[mBEEF] Fe₅Cr₃ [Cmmm, orthorhombic], -2% biaxial strain parallel to (001) (remark: doubtful): net magnetic moment μ = 0.65 μ_B/atom